First-principles data

SevenNet-0+D3(BJ) (machine-learned potential) run on Sr4TaNbN2O6 (space group Amm2) finished: lowest optical-branch frequency at the BZ center (negative for an imaginary mode) = -85.55 cm-1
r2SCAN+rVV10 run on Hf4SnS8Te2 (space group P3m1, #156) finished: lowest optical-branch frequency at the BZ center (negative for an imaginary mode) = 11.08 cm-1
HSE06 hybrid DFT run on Mg4Sc5Ni (space group P4/mmm, #123) finished: lowest optical-branch frequency at the BZ center (negative for an imaginary mode) = 61.08 cm-1
PET-MAD-S 1.6+D3(BJ) (machine-learned potential) run on CH4 (space group I-43m, #217), pressurized to 1 GPa finished: lowest optical-branch frequency at the BZ center (negative for an imaginary mode) = 204.5 cm-1
EAM (force field) run on Ag2Ni5 (space group I4/mmm, #139) finished: lowest optical-branch frequency at the BZ center (negative for an imaginary mode) = 65.13 cm-1
DFT (PBEsol) run on Rb3LiAg2Bi2 (space group Pm, #6) finished: lowest optical-branch frequency at the BZ center (negative for an imaginary mode) = 36.30 cm-1
DFT (PBEsol) run on KHgTlCl6 (space group P312, #149) finished: lowest optical-branch frequency at the BZ center (negative for an imaginary mode) = 29.75 cm-1, mean high-frequency relative permittivity = 3.316, n_∞ (orientational average) = 1.821
HSE06 hybrid DFT run on Y2LuZn6Al6 (space group Fmmm, #69) finished: lowest optical-branch frequency at the BZ center (negative for an imaginary mode) = 58.99 cm-1
PET-OMat-S (machine-learned potential) run on Y3SiN (space group Pm-3m, #221) finished: lowest optical-branch frequency at the BZ center (negative for an imaginary mode) = 117.6 cm-1
MACE-MPA-0 (machine-learned potential) run on K5PtAuO2 (space group P4/mmm, #123) finished: lowest optical-branch frequency at the BZ center (negative for an imaginary mode) = 29.21 cm-1
SevenNet-0 (machine-learned potential) run on Cu2HPSe4 (space group P1, #1) finished: lowest optical-branch frequency at the BZ center (negative for an imaginary mode) = 40.80 cm-1
r2SCAN+D3(BJ) run on C13H17F2N5O2Pt (space group P-1, #2) finished: lowest optical-branch frequency at the BZ center (negative for an imaginary mode) = 34.33 cm-1, mean high-frequency relative permittivity = 3.023, n_∞ (orientational average) = 1.739
rVV10 run on YTaS4 (space group P2/m, #10) finished: lowest optical-branch frequency at the BZ center (negative for an imaginary mode) = -130.7 cm-1
MACE-MPA-0 (machine-learned potential) run on Cd5ZnS3Te3 (space group Cm, #8) finished: lowest optical-branch frequency at the BZ center (negative for an imaginary mode) = 30.20 cm-1
r2SCAN meta-GGA run on FeRh4ZnSn2 (space group P4/mmm, #123) (remark: not the ground state) finished: lowest optical-branch frequency at the BZ center (negative for an imaginary mode) = 107.3 cm-1
PET-MAD-S 1.6 (machine-learned potential) run on Ti4ZrC2Se (space group P-6m2, #187) finished: lowest optical-branch frequency at the BZ center (negative for an imaginary mode) = 38.18 cm-1
r2SCAN meta-GGA run on TiZrBi (space group P4/nmm, #129) finished: lowest optical-branch frequency at the BZ center (negative for an imaginary mode) = 28.76 cm-1
SevenNet-0 (machine-learned potential) run on InSeO3H (space group P-1) finished: lowest optical-branch frequency at the BZ center (negative for an imaginary mode) = 44.89 cm-1
EAM (force field) run on Fe3Ni2 (space group R-3m) finished: lowest optical-branch frequency at the BZ center (negative for an imaginary mode) = 64.90 cm-1
DFT (PBEsol) run on MnCoCd2 (space group P4/mmm) finished: lowest optical-branch frequency at the BZ center (negative for an imaginary mode) = 105.0 cm-1
PET-OMat-S (machine-learned potential) run on In4Al3Sb7 (space group R3m, #160), 29% unlike-species pairs, R3m ordering finished: lowest optical-branch frequency at the BZ center (negative for an imaginary mode) = 20.99 cm-1
r2SCAN meta-GGA run on In2GaAlSb4 (space group Amm2, #38), (001) plane strained biaxially by +1% finished: lowest optical-branch frequency at the BZ center (negative for an imaginary mode) = 36.54 cm-1
CHGNet 0.3.0+D3(BJ) (machine-learned potential) run on CH7F5N6O2S (space group P-1, #2) (remark: doubtful: it relaxed to a cell whose proportions differ from the given one's by over 8%) finished: lowest optical-branch frequency at the BZ center (negative for an imaginary mode) = 36.22 cm-1
HSE06 hybrid DFT run on YInPb2O7 (space group Imma, #74) finished: lowest optical-branch frequency at the BZ center (negative for an imaginary mode) = -41.95 cm-1